r²SCAN predicts that the (100) surface of Co5Ni4 (I4/mmm) (ending in Co2Ni over CoNi2) has a γ_surf of 2.54 J/m2. r2SCAN with HSE06 band edges predicts that a hydrogen interstitial defect in lithium niobium oxide Li7NbO6 (R3) (growth conditions most conducive to defect formation) (remark: further charges may be stable; The perfect crystal gains by a distortion that a defect or a carrier set off in another calculation, so it is probably unstable at 0 K, and these numbers are for the undistorted form) has a formation energy (EF = Eg/2) of 0.09 eV. r2SCAN+rVV10 with HSE06 band edges predicts that Bi2TeS2 (R3m) has a p-type Fermi-level pinning energy relative to the valence band maximum of 0.24 eV and an n-type doping limit below the CBM of -0.11 eV. HSE gives a (10-14)-oriented surface of cadmium sulphide (CdS) (R3m) (terminated by S over Cd, from the bulk band edges) an EA of 4.14 eV. As measured, CdS (P63mc) has an electron affinity of 4.5 eV (approximate value). DD-RSH-CAM gives a hydrogen interstitial defect in barium zinc oxide Ba2ZnO3 (C2/c) a (+/−) thermodynamic transition level above the valence band edge of 3.99 eV and a (+/−) thermodynamic transition level below the conduction band edge of 1.81 eV. r²SCAN predicts that a (110)-oriented surface of MnAl10 intermetallic (Fd-3m) (terminated by 3 Al (out of 5 Al) over MnAl and, on the other side, terminated by 2 Al over 2 Al (out of 5 Al) and MnAl5) has a γ_avg of 1.06 J/m2 and an azimuthally averaged mean surface stress (tensile > 0) of 2.1 N/m. r²SCAN predicts that a chemically disordered alloy of ScAg2Au2 (I4/m) has a volume per atom of 17.7 A^3/atom. r2SCAN+rVV10 gives a (010)-oriented surface of rubidium manganese telluride Rb2MnTe2 (Ibam) (terminated by Rb over Te) a γ_surf of 0.21 J/m2.